DFT results

r²SCAN gives WPt₂Ge₃ (Pmc2₁, no. 26) an enthalpy of formation of -0.27 eV atom⁻¹.